At the GFN1-xTB (tight binding) level, monoclinic SnCSi₆ [Pm] shows a mixing energy relative to SnSi₃ and CSi₃ in the P3m1 structure of -40.42 meV atom⁻¹.